Simulation summary

Q: What does r²SCAN give for lanthanum zirconium nitride (La4ZrN5) (C2/m)?
A: The shear modulus is 78 GPa and the Young's modulus is 195 GPa.

Q: What does r2SCAN+rVV10 give for barium tin sulfide (BaSn2S3) (P21/m)?
A: The shear modulus is 22 GPa and the Young's modulus is 54 GPa.

Q: What does r²SCAN give for copper indium gallium telluride (Cu2InGaTe4) (I-42m)?
A: The shear modulus is 25 GPa and the Young's modulus is 64 GPa.

Task: estimate the PBEsol result for the Co-In compound CoIn (P6/mmm).
Answer: shear modulus 23 GPa and Young's modulus 64 GPa

Task: estimate the r²SCAN result for barium aluminum germanide (Ba2AlGe2) (Ibam).
Answer: shear modulus 17 GPa and Young's modulus 45 GPa

Task: estimate the r²SCAN result for barium magnesium germanide (BaMg2Ge2) (I4/mmm).
Answer: shear modulus 40 GPa and Young's modulus 94 GPa

Q: What does r2SCAN+rVV10 give for Nb3Cu2 (I4/mmm)?
A: The shear modulus is 61 GPa and the Young's modulus is 165 GPa.

Q: What does r2SCAN+rVV10 give for lithium thallium fluoride (LiTl4F5) (P-1)?
A: The shear modulus is 6 GPa and the Young's modulus is 16 GPa.

Q: What does r2SCAN+rVV10 give for Mg3Te2Se (Cmc21)?
A: The shear modulus is 14 GPa and the Young's modulus is 38 GPa.

Q: What does r²SCAN give for nickel platinum silicide (NiPt3Si4) (P21/m)?
A: The shear modulus is 84 GPa and the Young's modulus is 220 GPa.

Q: What does r2SCAN+U give for Mg2Ni3O8 (R-3m)?
A: The shear modulus is 77 GPa and the Young's modulus is 189 GPa.

Task: estimate the r2SCAN+rVV10 result for bismuth titanium oxide (Bi2TiO5) (Cmc21).
Answer: shear modulus 42 GPa and Young's modulus 99 GPa